First-principles data

| Compound | Space group | Functional | Remark | Enthalpy of mixing ΔH_mix from the Pmm2 end members Co3Cu3Sn2 and Co3Ag3Sn2 [meV/atom] |
|---|---|---|---|---|
| Co3CuAg2Sn2 | Pmm2 | PBEsol | doubtful: the cell and its end members may not have kept one structure | 26.75 |